1. YGaAlN3 (Imm2): GGA-PBEsol E_f -0.98 eV atom⁻¹
2. Rb2Ge2Br3I3 (Cm): GGA-PBEsol E_f -1.10 eV atom⁻¹
3. MgSiN2 (P3m1): GGA-PBEsol E_f -0.96 eV atom⁻¹
4. AlBNSb (Pmm2): r²SCAN (remark: doubtful: it includes the strain energy of another functional's geometry) E_f 0.05 eV atom⁻¹
5. SnSi7C8 (P3m1): r²SCAN E_f -0.14 eV atom⁻¹
6. Ge4TeS3Se4 (P3m1): GGA-PBEsol E_f -0.16 eV atom⁻¹
7. Sc5YN6 (C2/m): PET-MAD-S 1.6+D3(BJ) (machine-learned potential) E_f -2.24 eV atom⁻¹
8. CdHgSTe (P3m1): GGA-PBEsol E_f -0.32 eV atom⁻¹
9. Pb3HfTi2O9 (Pmm2): SevenNet-l3i5 (machine-learned potential) E_f -2.40 eV atom⁻¹
10. InGaN2 (P3m1), P3m1 order with 12% unlike pairs: MACE-MPA-0+D3(BJ) (machine-learned potential) E_f -0.27 eV atom⁻¹
11. Al4SbAs3 (P-43m): TPSS E_f -0.37 eV atom⁻¹
12. Ga4AlAsSb4 (Cm): PET-MAD-S 1.6 (machine-learned potential) E_f -0.27 eV atom⁻¹
13. SnGe4STe4 (R3m): r2SCAN+rVV10 (remark: doubtful: it includes the strain energy of another functional's geometry) E_f -0.13 eV atom⁻¹
14. Cs2Pb2Cl3Br3 (P-4m2): PBEsol+D3 (remark: doubtful: it includes the strain energy of another functional's geometry) E_f -1.60 eV atom⁻¹
15. YAlN2 (C2/m): GGA-PBEsol E_f -1.29 eV atom⁻¹
16. Ru2IrNi (P3m1): r²SCAN (remark: doubtful: it includes the strain energy of another functional's geometry) E_f 0.04 eV atom⁻¹
17. Cd4Mg2S3Se3 (P3m1): revTPSS (remark: doubtful: it includes the strain energy of another functional's geometry) E_f -0.83 eV atom⁻¹
18. GdY4Zn5 (P4/mmm): PBE+U E_f -0.36 eV atom⁻¹
19. Ba3HfPb2O9 (P4/mmm): GGA-PBEsol E_f -2.29 eV atom⁻¹
20. InGaAl2N4 (Pmm2): GGA-PBEsol E_f -0.83 eV atom⁻¹
21. Ba2Ge3 (Imm2): GGA-PBEsol E_f -0.48 eV atom⁻¹
22. Ge2ZrHfO6 (Pmm2): MACE-MPA-0 (machine-learned potential) E_f -2.43 eV atom⁻¹
23. TaB2 (P6_3/mmc): r²SCAN (remark: doubtful: it includes the strain energy of another functional's geometry) E_f -0.69 eV atom⁻¹; vs experimental value: TaB2 (hexagonal, P6/mmm): formation enthalpy = -209.2 kJ/mol (298 K)
24. Al3PAsSb (Imm2): r²SCAN E_f -0.50 eV atom⁻¹